DFT results

Task: estimate the DFT-r2SCAN result for a sheet of BiTeSe4 (space group P2/m) (4 layers).
Answer: work function φ 5.82 eV